Simulation summary

Crystal, Space group, System, Method, Remark, Result, experimental value
triclinic PbSnCd2As2Sb2, "P1, No. 1", -, PET-OMat-S (machine-learned potential), -, bulk modulus K 39 GPa, -
monoclinic AlFe5, "C2/m, No. 12", "Mn-on-Fe substitution (next to 8 Fe), 1 in 20", DFT-r2SCAN, -, "length of lattice vector a 4.001 Å; lattice parameter b 11.95 Å; lattice parameter c 3.037 Å; doped-site bond distance d_avg, averaged over the 8 nearest neighbours 2.540 Å; ΔV_atom/V_atom 0.733 %", -
orthorhombic Sn2Ti, "Fddd, No. 70", "neutral vacancy on the Ti sublattice, 36-atom cell", DFT-PBEsol, -, electronic DOS in a window of about ±0.4 eV centered on the Fermi energy 0.772 states/eV per atom, -
cubic InCu4Sb, "F-43m, No. 216", "neutral Cu-on-In antisite, 24-atom cell, from the pure elements", DFT-HSE06, doubtful: it includes the strain energy of another functional's geometry, E_form -0.3 eV, -
Sn2AsTe, R-3m, "P substituting for Te, 1 in 7", DFT-r2SCAN, -, ΔE_sub 0.8 eV, -
BiSeBr, -, "neutral Se vacancy in a sheet, 36-atom cell, from the pure elements", DFT-r2SCAN, -, E_form 2.1 eV, -
tetragonal CuUPO(1 0 0), "P4/nmm, No. 129", 7.4 Å film, rVV10, -, net magnetization 0.5 μB/atom, -
Ag2SnSe3, Cmc21, "(010) surface, 11.0 Å film", HSEsol, -, calculated energy gap 1.3 eV, "bulk Ag2SnSe3 (phase not stated): band gap = 0.84 eV (77 K, photoelectric measurements)"
orthorhombic Co3Fe2Mn, "Cmmm, No. 65", -, DFT-HSE06, -, net magnetization 2.6 μB/atom, -
monoclinic GaIn4P2As3, "C2, No. 5", "Cd-on-In substitution (next to 3 As and 1 P), 1 in 12", r2SCAN+D4, doubtful: it includes the strain energy of another functional's geometry, ΔE_sub 1.1 eV, -
monoclinic MoWSTe3, "Cm, No. 8", "Sb-on-Te substitution (site 1 of 3), 1 in 12", DFT-HSE06, -, calculated HOMO-LUMO gap 0.000 eV, -
monoclinic SnZnGeO5, "C2/c, No. 15", -, DFT-r2SCAN, -, formation energy from the elements -1.8 eV/atom, -
orthorhombic BiNb5, "Cmmm, No. 65", -, DFT-r2SCAN, -, length of lattice vector a 4.645 Å; lattice parameter b 13.87 Å; lattice parameter c 3.543 Å; ρ 9.802 g/cc; average nearest-neighbor distance 2.867 Å; shortest interatomic distance 2.853 Å, -
ZrIr2In, P4/mmm, "neutral Zr vacancy, 32-atom cell, from the pure elements", rev-vdW-DF2, doubtful: it includes the strain energy of another functional's geometry, E_form 2.8 eV, -
tetradymite-type Bi2Te2Se, -, "Re-on-Bi substitution, 1 in 14", rVV10, doubtful: the cell isn't fully relaxed, ΔE_sub 2.5 eV, -
trigonal Zn2Hg2SeTe3(11-20), "P3m1, No. 156", 10.9 Å film, HSEsol, -, calculated E_g^dir 1.472 eV, -